Simulation summary

Calculations on N substituting for O in Zr3NbO (R-3m) (1 in 7) with GAM (remark: doubtful: it includes the strain energy of another functional's geometry) yield a substitution energy E$_{sub}$ of 1.89 eV.
Calculations on Co substituting for Cr in HfNbCr4 (F-43m) (1 in 16) with GGA-PBEsol yield a substitution energy E$_{sub}$ of 0.05 eV.
With PET-MAD-S 1.6 (machine-learned potential), we obtain for selenium at the astatine position (Se$_{At}$) (2-fold site) in a sheet of LaAt$_{3}$ (1 of 24 replaced) a substitution energy E$_{sub}$ of 1.30 eV.
Calculations on indium at the antimony position (In$_{Sb}$) (site 2 of 2) in GeSb$_{2}$Te$_{4}$ (R3m, No. 160) (1 of 8 replaced) with mBEEF (remark: doubtful: it includes the strain energy of another functional's geometry) yield a substitution energy E$_{sub}$ of -0.46 eV.
With HSE06, we obtain for vanadium at the titanium position (site 3 of 3) in Ti$_{3}$SiO$_{8}$ (Pm, No. 6) (1 of 6 replaced) a substitution energy E$_{sub}$ of 2.08 eV.
With r²SCAN, we obtain for rhenium at the cadmium position (Re$_{Cd}$) in hawleyite (CdS) (1 of 16 replaced) a substitution energy E$_{sub}$ of 4.38 eV.
With HSE06, we obtain for gallium at the silicon position (Ga$_{Si}$) in Ag$_{2}$SiS$_{3}$ (Cmc2$_{1}$, No. 36) (1 of 6 replaced) (remark: doubtful: it includes the strain energy of another functional's geometry) a substitution energy E$_{sub}$ of 0.98 eV.
With MACE-MPA-0 (machine-learned potential), we obtain for Al substituting for Ge in Ni5GeSi (P4/mmm) (1 in 4) a substitution energy E$_{sub}$ of -0.60 eV.
With GGA-PBEsol, we obtain for phosphorus at the boron position (P$_{B}$) in Fe$_{4}$LuB (P6/mmm, No. 191) (1 of 6 replaced) a substitution energy E$_{sub}$ of -0.67 eV.
With r²SCAN, we obtain for silicon at the aluminum position (Si$_{Al}$) in AlGaNiRu (Pmmm, No. 47) (1 of 8 replaced) a substitution energy E$_{sub}$ of 0.69 eV.
With HSE06, we obtain for S substituting for Te (3-fold site) in AgInZrTe3 (P-1) (1 in 18) (remark: doubtful: it includes the strain energy of another functional's geometry) a substitution energy E$_{sub}$ of -0.51 eV.
Calculations on Cl substituting for Se (site 1 of 8) in a sheet of Hf3Ti2Se8Te2 (1 in 16) with r²SCAN yield a substitution energy E$_{sub}$ of -0.72 eV.
Calculations on rhodium at the gallium position (Rh$_{Ga}$) in cubic GaSb (1 of 16 replaced) with PET-OMat-S (machine-learned potential) yield a substitution energy E$_{sub}$ of 0.97 eV.
With optB88-vdW, we obtain for chlorine at the selenium position (Cl$_{Se}$) (3-fold site) in laitakarite (Bi$_{4}$Se$_{3}$) (R$\bar{3}$m, No. 166) (1 of 12 replaced) (remark: doubtful: it includes the strain energy of another functional's geometry) a substitution energy E$_{sub}$ of -0.35 eV.
Calculations on fluorine at the nitrogen position (F$_{N}$) in zinc-blende GaN (1 of 16 replaced) with HSE06 (remark: doubtful: it includes the strain energy of another functional's geometry) yield a substitution energy E$_{sub}$ of 0.53 eV.
Calculations on Te substituting for P (4-fold site) in LiP (P21/c) (1 in 32) with r²SCAN yield a substitution energy E$_{sub}$ of 1.22 eV.